Computed values

Nd2SiP (space group Cmcm)
functional: Meep, on r2SCAN+rVV10
WGP extinction ratio at 193 nm: 21.2 dB
wire-grid transmission for the passed polarisation at 193 nm: 30 %

Mg3Pd4Bi (space group Im-3m)
functional: Meep, on r2SCAN
WGP extinction ratio at 193 nm: 11.8 dB
wire-grid transmission for the passed polarisation at 193 nm: 24 %

AsTeSe3 (space group P21/m)
functional: Meep, on r2SCAN+rVV10
WGP extinction ratio at 193 nm: 7.0 dB
wire-grid transmission for the passed polarisation at 193 nm: 20 %

orthorhombic CaTiO3 (space group Pnma), gap: G0W0, wavelength: 193, period: 100, width: 30, height: 150
functional: Meep, on r2SCAN with the gap of G0W0@r2SCAN
WGP extinction ratio at 193 nm: 30.3 dB
wire-grid transmission for the passed polarisation at 193 nm: 27 %

InZr3N2 (space group P63/mmc)
functional: Meep, on r2SCAN
WGP extinction ratio at 193 nm: 25.7 dB
wire-grid transmission for the passed polarisation at 193 nm: 28 %

Mn2GeO4 (space group Imma)
functional: Meep, on r2SCAN with the gap of HSE06
WGP extinction ratio at 193 nm: 16.3 dB
wire-grid transmission for the passed polarisation at 193 nm: 42 %

La3Ga5O12 (space group Ia-3d)
functional: Meep, on r2SCAN with the gap of HSE06
WGP extinction ratio at 193 nm: 7.7 dB
wire-grid transmission for the passed polarisation at 193 nm: 60 %

Cu3W2O9 (space group Pnma)
functional: Meep, on r2SCAN+U with the gap of HSE06
WGP extinction ratio at 193 nm: 12.0 dB
wire-grid transmission for the passed polarisation at 193 nm: 47 %

K2AsTe3 (space group P21/c)
functional: Meep, on r2SCAN+rVV10 with the gap of HSE06
WGP extinction ratio at 193 nm: 24.4 dB
wire-grid transmission for the passed polarisation at 193 nm: 28 %

ilinskite (NaCu5O2(SeO3)2Cl3)
functional: Meep, on r2SCAN+U with the gap of HSE06
WGP extinction ratio at 193 nm: 8.2 dB
wire-grid transmission for the passed polarisation at 193 nm: 60 %

pyrite-type PdN2 (space group Pa-3)
functional: Meep, on r2SCAN
WGP extinction ratio at 193 nm: -8.7 dB
wire-grid transmission for the passed polarisation at 193 nm: 5 %

Cu6Mn9O20 (space group Cm)
functional: Meep, on r2SCAN+U with the gap of HSE06
WGP extinction ratio at 193 nm: 22.4 dB
wire-grid transmission for the passed polarisation at 193 nm: 33 %

Y2Ga (space group Pnma)
functional: Meep, on r2SCAN+rVV10
WGP extinction ratio at 193 nm: 17.5 dB
wire-grid transmission for the passed polarisation at 193 nm: 28 %

FeVO4·H2O (space group P-1)
functional: Meep, on r2SCAN+U with the gap of HSE06
WGP extinction ratio at 193 nm: 27.8 dB
wire-grid transmission for the passed polarisation at 193 nm: 32 %

Cu3ZnV4O14 (space group P1), gap: HSE06, wavelength: 193, period: 100, width: 30, height: 210
functional: Meep, on r2SCAN+U with the gap of HSE06
WGP extinction ratio at 193 nm: 50.7 dB
wire-grid transmission for the passed polarisation at 193 nm: 17 %

Sc2Br2Cl (space group C2/m)
functional: Meep, on r2SCAN with the gap of HSE06
WGP extinction ratio at 193 nm: 21.6 dB
wire-grid transmission for the passed polarisation at 193 nm: 36 %

MgGaO(BO3) (space group Pnma)
functional: Meep, on r2SCAN with the gap of HSE06
WGP extinction ratio at 193 nm: 1.1 dB
wire-grid transmission for the passed polarisation at 193 nm: 90 %

nevskite (BiSe) (space group P-3m1)
functional: Meep, on r2SCAN+rVV10
WGP extinction ratio at 193 nm: 4.5 dB
wire-grid transmission for the passed polarisation at 193 nm: 18 %

Sc2MgRh5B2 (space group P4/mbm)
functional: Meep, on r2SCAN
WGP extinction ratio at 193 nm: 17.3 dB
wire-grid transmission for the passed polarisation at 193 nm: 29 %

HfNb5 (space group Cmmm)
functional: Meep, on r2SCAN
WGP extinction ratio at 193 nm: 14.9 dB
wire-grid transmission for the passed polarisation at 193 nm: 35 %

Ba9In3O2 (space group P-3m1)
functional: Meep, on r2SCAN
WGP extinction ratio at 193 nm: -1.4 dB
wire-grid transmission for the passed polarisation at 193 nm: 11 %

PTeS3 (space group P21/m)
functional: Meep, on r2SCAN+rVV10
WGP extinction ratio at 193 nm: 22.6 dB
wire-grid transmission for the passed polarisation at 193 nm: 27 %

AcMn2O6 (space group P-31m)
functional: Meep, on r2SCAN
WGP extinction ratio at 193 nm: 11.0 dB
wire-grid transmission for the passed polarisation at 193 nm: 24 %

TbPdAs (space group Pnma), gap: HSE06, wavelength: 193, period: 100, width: 30, height: 150
functional: Meep, on r2SCAN
WGP extinction ratio at 193 nm: 26.4 dB
wire-grid transmission for the passed polarisation at 193 nm: 28 %